Calculated properties

* RbMgTeI (No. 156): DFT (PBEsol) long-wavelength refractive index n∞ averaged over polarisation directions 2.045, optical anisotropy Δn (ne − no) -0.090
* RbKS (No. 131): DFT (PBEsol) long-wavelength refractive index n∞ averaged over polarisation directions 1.796, optical anisotropy Δn (ne − no) 0.001
* CdCN2 (I-42d), on the lattice of ZnCN2: GAM long-wavelength refractive index n∞ averaged over polarisation directions 1.998, optical anisotropy Δn (ne − no) 0.358
* ScTlS₂ (No. 166): DFT (PBEsol) long-wavelength refractive index n∞ averaged over polarisation directions 3.058
* CaMgTl2BrCl5 (P1): DFT (PBEsol) long-wavelength refractive index n∞ averaged over polarisation directions 1.953
* HgP2 (Pna21): DFT (PBEsol) long-wavelength refractive index n∞ averaged over polarisation directions 3.635
* MgCdTe2 (I-42d): DFT (PBEsol) long-wavelength refractive index n∞ averaged over polarisation directions 2.624
* Sr3PBr3 (Pm-3m), on the lattice of Ca3PBr3: DFT (PBEsol) (remark: doubtful: two programs disagree under PBEsol) long-wavelength refractive index n∞ averaged over polarisation directions 2.472
* Ga₂CS (No. 115): DFT (PBEsol) long-wavelength refractive index n∞ averaged over polarisation directions 2.870
* MgZn2Se3 (P31m): DFT (PBEsol) long-wavelength refractive index n∞ averaged over polarisation directions 2.522
* HfSi₂GeO₈ (No. 65): DFT (PBEsol) long-wavelength refractive index n∞ averaged over polarisation directions 2.042
* ordered Mg₀.₅Cd₀.₂₅Zn₀.₂₅Se (No. 115): DFT (PBEsol) long-wavelength refractive index n∞ averaged over polarisation directions 2.445
* Ba2SSe (P4/mmm): r2SCAN meta-GGA long-wavelength refractive index n∞ averaged over polarisation directions 2.137, optical anisotropy Δn (ne − no) -0.002
* LiTaN₂ (No. 122): DFT (PBEsol) long-wavelength refractive index n∞ averaged over polarisation directions 2.515, optical anisotropy Δn (ne − no) 0.281
* ordered Mg₀.₅Zn₀.₅Al₂O₄ (No. 160): DFT (PBEsol) long-wavelength refractive index n∞ averaged over polarisation directions 1.831, optical anisotropy Δn (ne − no) 0.004
* ScGe2NbO8 (I-4m2): DFT (PBEsol) long-wavelength refractive index n∞ averaged over polarisation directions 2.253, optical anisotropy Δn (ne − no) 0.131
* CaZn3O4 (R-3m): DFT (PBEsol) long-wavelength refractive index n∞ averaged over polarisation directions 2.236
* aluminum monoxycarbide (Al₂CO) (No. 122): DFT (PBEsol) long-wavelength refractive index n∞ averaged over polarisation directions 2.392, optical anisotropy Δn (ne − no) -0.042; vs expt.: Al2CO (hexagonal, P63mc): refractive index 2.16 (at 589 nm, along c)
* BaCdOSe (No. 186): DFT (PBEsol) long-wavelength refractive index n∞ averaged over polarisation directions 2.388
* K₂BeO₂ (No. 139): DFT (PBEsol) long-wavelength refractive index n∞ averaged over polarisation directions 1.618, optical anisotropy Δn (ne − no) 0.027
* AlSiO₃ (No. 162): DFT (PBEsol) long-wavelength refractive index n∞ averaged over polarisation directions 1.776, optical anisotropy Δn (ne − no) 0.024
* Cs2Bi2O5 (P1), -2.25% uniaxial strain along [100], other dimensions held: r2SCAN meta-GGA long-wavelength refractive index n∞ averaged over polarisation directions 1.916
* Ca₄ScGa₅O₁₃ (No. 82): DFT (PBEsol) long-wavelength refractive index n∞ averaged over polarisation directions 1.800, optical anisotropy Δn (ne − no) 0.013
* Cs2RbRhF6 (R-3): r2SCAN meta-GGA long-wavelength refractive index n∞ averaged over polarisation directions 1.552, optical anisotropy Δn (ne − no) 0.000
* NaAlSe₂ (No. 164): DFT (PBEsol) long-wavelength refractive index n∞ averaged over polarisation directions 2.561, optical anisotropy Δn (ne − no) -0.331
* ScInCdSe₃ (No. 63): r2SCAN meta-GGA long-wavelength refractive index n∞ averaged over polarisation directions 3.085
* MgV2O6 (C2/m), -1.2% uniaxial strain along [100]: r2SCAN meta-GGA long-wavelength refractive index n∞ averaged over polarisation directions 1.982
* Ga₂SSe₂ (No. 109): DFT (PBEsol) long-wavelength refractive index n∞ averaged over polarisation directions 2.411
* strontium chromate (SrCrO₄) (No. 141): DFT (PBEsol) long-wavelength refractive index n∞ averaged over polarisation directions 1.843, optical anisotropy Δn (ne − no) 0.126; vs expt.: SrCrO4 (P21/c): refractive index 2.01
* Ga₂AlBN₄ (No. 111): DFT (PBEsol) long-wavelength refractive index n∞ averaged over polarisation directions 2.345, optical anisotropy Δn (ne − no) 0.030
* CaHgO2 (P63/mmc): DFT (PBEsol) long-wavelength refractive index n∞ averaged over polarisation directions 2.068, optical anisotropy Δn (ne − no) 0.321
* RbKCdO2 (I4mm): DFT (PBEsol) long-wavelength refractive index n∞ averaged over polarisation directions 1.809